[HSE06 with spin-orbit coupling] monoclinic Sn3Al2PbAg2S8 (P2_1, #4): HSE06+SOC band gap indirectness (E_dir − E_g) = 0.13 eV